Computed values

| Compound | System | Method | Remark | Eel(TS2, Sn–O cleavage) − Eel(separated reactants) [kJ mol⁻¹] |
|---|---|---|---|---|
| the aqueous cleavage of the Sn-O bond of Sn(OH)2F-OSn(OH)3 (a cluster model of SnO2) by HF | 3 further explicit waters, etchant at 1 mol/L, a path on which the metal first binds the new group | ωB97M-V/SMD//B3LYP-D4 | this method missed its lab check; no saddle was found, so a constrained structure stands in for it; includes the metal's uptake of water; the metal may hold too few waters; forms with a further bridge, which can be much lower, were left out | -143.0 |